a-In–Ga–Zn–O with cation ratio In:Ga:Zn = 4:1:1, O atom (bonded to 4 In; 3.35 Å from the defect) at an O vacancy holding one H (charge +1; as H on metal; the missing O was bonded to 3 In; nearest metals In at 2.1 Å, In at 2.2 Å, In at 2.2 Å, In at 3.0 Å and In at 3.5 Å)
functional: LAK on r2SCAN geometries
remark: such values missed their lab check; a learned potential made the glass
¹⁷O quadrupolar coupling constant C_Q: -3.02 MHz

a-In–Ga–Zn–O with cation ratio In:Ga:Zn = 1:1:2, O atom (bonded to 3 In and 1 Ga at 1.92 to 2.20 Å), defect-free quenched configuration #7
functional: HSE06 on r2SCAN geometries
remark: such values missed their lab check; a learned potential made the glass
¹⁷O quadrupolar coupling constant C_Q: -2.60 MHz

amorphous ternary oxide containing gallium and zinc in a mole ratio of 5 to 1, O atom (bonded to 3 Ga and 1 Zn; to 3 Ga without the defect; 3.63 Å from the defect) at an O vacancy (charge +2; the missing O was bonded to 3 Ga; nearest metals Ga at 1.8 Å, Ga at 1.9 Å, Ga at 2.6 Å, Ga at 3.2 Å and Ga at 3.3 Å)
functional: DFT (r2SCAN)
remark: such values missed their lab check; a learned potential made the glass; includes a lasting rearrangement of the glass
¹⁷O quadrupolar coupling constant C_Q: 2.26 MHz
asymmetry ηQ of the quadrupole coupling tensor: 0.62

amorphous In-Ga oxide (In:Ga = 2:1), O atom (bonded to 2 In and 2 Ga; 3.39 Å from the defect) at an O vacancy holding one H (charge +1; as H on metal; the missing O was bonded to 2 In and 1 Ga; nearest metals Ga at 1.9 Å, In at 2.3 Å, In at 2.6 Å, In at 3.2 Å and In at 3.4 Å)
functional: LAK on r2SCAN geometries
remark: such values missed their lab check; a learned potential made the glass
¹⁷O quadrupolar coupling constant C_Q: 2.33 MHz

amorphous ternary oxide containing indium and zinc in a mole ratio of 1 to 3, O atom (bonded to 4 Zn at 1.96 to 2.01 Å), defect-free quenched configuration #7
functional: DFT (r2SCAN)
remark: such values missed their lab check; a learned potential made the glass
¹⁷O quadrupolar coupling constant C_Q: -1.45 MHz
asymmetry ηQ of the quadrupole coupling tensor: 0.26

amorphous Ga2O3 (a-Ga2O3), O atom (bonded to 3 Ga; 3.90 Å from the defect) at an O vacancy holding one H (charge -1; as H on metal; the missing O was bonded to 3 Ga; nearest metals Ga at 1.6 Å, Ga at 1.9 Å, Ga at 2.1 Å, Ga at 3.2 Å and Ga at 3.4 Å)
functional: DFT (r2SCAN)
remark: such values missed their lab check; a learned potential made the glass; metals trap two of the electrons
¹⁷O quadrupolar coupling constant C_Q: 6.36 MHz
asymmetry ηQ of the quadrupole coupling tensor: 0.47

amorphous ternary oxide containing indium and gallium in a mole ratio of 3 to 1, O atom (bonded to 4 In; to 3 In without the defect; 3.54 Å from the defect) at an O vacancy with one H 3.6 Å away (charge -1; as H on metal; the missing O was bonded to 3 In and 1 Ga; the metals nearest to the vacant site are Ga at 1.3 Å, In at 1.7 Å, In at 2.6 Å, In at 2.6 Å and In at 3.7 Å)
functional: LAK on r2SCAN geometries
remark: such values missed their lab check; a learned potential made the glass; metals trap two of the electrons, and in HSE06 such forms are almost never as stable as charge +1
¹⁷O quadrupolar coupling constant C_Q: -2.48 MHz

amorphous ternary oxide containing indium and zinc in a mole ratio of 2 to 1, O atom (bonded to 2 In and 1 Zn at 1.96 to 2.18 Å), defect-free quenched configuration #8
functional: HSE06 on r2SCAN geometries
remark: such values missed their lab check; a learned potential made the glass
¹⁷O quadrupolar coupling constant C_Q: -5.03 MHz